r2SCAN+rVV10 run on CoNiInSb (space group No. 51), neutral In vacancy (V_In), 32-site supercell, all Δμ = 0 relative to the elemental phases (remark: doubtful: it includes the strain energy of another functional's geometry) finished: defect formation enthalpy ΔHf = 2.5 eV
MS0 run on TaWSi4 (space group P4/mmm) finished: D(E) averaged from about 0.2 eV below to about 0.2 eV above EF = 0.210 states/eV per atom
DFT (PBEsol) run on ThRh₂B₂C (space group No. 139) finished: volume per atom = 12 Å^3/atom
HSE03+SOC run on HfTeSe₄ (space group No. 12), 2D sheet, 3 layers thick finished: ionisation energy = 5.6 eV
HSE06 hybrid DFT run on (100)-oriented Ta₄Pt surface (space group No. 87), slab thickness = 7.1 Å (remark: doubtful: it includes the strain energy of another functional's geometry) finished: surface energy = 2.6 J/m²
PET-MAD-S 1.6+D3(BJ) (machine-learned potential) run on HgZn3S3Se (space group R3m) (remark: without LO-TO splitting) finished: highest optical phonon frequency at Γ = 339 cm-1
DFT (PBEsol) run on (110)-oriented Ca₅Au₄Ge surface (space group No. 123), slab thickness = 7.5 Å finished: D(E) averaged from about 0.2 eV below to about 0.2 eV above EF = 0.517 states/eV per atom
r2SCAN meta-GGA run on Ti₃Ta₂NbRu₆ (space group No. 164), Zr atom occupying a Ta lattice site (Zr_Ta), 1 out of 8 finished: energy of substitution = -0.6 eV
r2SCAN meta-GGA run on Fe₄Pt (space group No. 87) finished: a = 6.595 Å, c lattice constant = 2.906 Å, crystal density = 11.00 g/cm3, mean nearest-neighbor separation = 2.515 Å, min. internuclear distance = 2.493 Å
DFT (PBEsol) run on (110)-oriented Ni₂AuCu surface (space group No. 99), slab thickness = 5.7 Å finished: D(E) averaged from about 0.2 eV below to about 0.2 eV above EF = 1.343 states/eV per atom, spin polarization near EF = -73.11 %, maximum site-projected spin moment = 0.622 Bohr magnetons
r2SCAN-L run on SnGeSi₄N₈ (space group No. 82), neutral Sn vacancy (V_Sn), 56-site supercell, all Δμ = 0 relative to the elemental phases (remark: doubtful: it includes the strain energy of another functional's geometry) finished: defect formation enthalpy ΔHf = 6.8 eV
r2SCAN meta-GGA run on Hf₄C₃ (space group No. 166) finished: D(E) averaged from about 0.2 eV below to about 0.2 eV above EF = 0.376 states/eV per atom
r2SCAN meta-GGA run on RbGeSbBr₆ (space group No. 149) (remark: doubtful: it includes the strain energy of another functional's geometry) finished: formation energy = -1.1 eV atom⁻¹
HSE06 hybrid DFT run on Ga₃AlPAs₃ (space group No. 156) finished: calculated direct band gap = 1.630 eV
SevenNet-0 (machine-learned potential) run on Fe₃PtNi₂ (space group No. 123) finished: elastic stiffness coefficient c44 = 62.64 GPa, Poisson's ratio (Hill) = 0.369, speed of sound (longitudinal, polycrystalline) = 4.933 km s⁻¹, aggregate shear-wave velocity VS = 2.247 km s⁻¹, θD from the mean sound velocity = 327.2 K
DFT (PBEsol) run on NbGe (space group P213), (001) surface, 15.3 Å film finished: surface energy = 1.9 J/m²
BEEF-vdW run on Y₃Sc₂InN₆ (space group No. 10), neutral Sc on the Y site (Sc_Y) (site 1 of 2), supercell of 24 atoms (remark: doubtful: this method may have relaxed the cell to another structure than the given one) finished: calculated largest spacing between adjacent energy levels near the Fermi level = 0.737 eV, calculated gap between the highest occupied and lowest unoccupied levels = 0.737 eV
HSE06 hybrid DFT run on Cu2ZnSnS4 (space group Pmn21), Hg substituting for Zn, 1 in 4 (remark: doubtful: it includes the strain energy of another functional's geometry) finished: energy of substitution = 1.5 eV
DFT-LDA run on SrS3 (space group Aea2), (010) surface, 8.1 Å film finished: conduction band minimum below the vacuum level = 3.8 eV
GAM run on CdHg4STe4 (space group Imm2), (100) surface, 6.8 Å film (remark: doubtful: it includes the strain energy of another functional's geometry) finished: surface energy = 0.1 J/m²
r2SCAN meta-GGA run on CaSn₂O₄ (space group No. 74), Na atom occupying a Ca lattice site (Na_Ca), 12.5% Na doping finished: a = 6.256 Å, b-axis lattice constant = 7.486 Å, c lattice constant = 9.107 Å, mean dopant-site bond length (CN = 6) = 2.528 Å, per-atom volume change ΔV/V0 = -1.065 %
TM run on MgZrAu₆ (space group No. 12) finished: D(E) averaged from about 0.4 eV below to about 0.4 eV above EF = 0.365 states/eV per atom
HISS run on (101̄1)-oriented TaZn₃ surface (space group No. 194), slab thickness = 9.4 Å finished: calculated bandgap energy = 0.0 eV
r2SCAN-L run on Sc₄AuSeS₂ (space group No. 10) finished: D(E) averaged from about 0.4 eV below to about 0.4 eV above EF = 0.597 states/eV per atom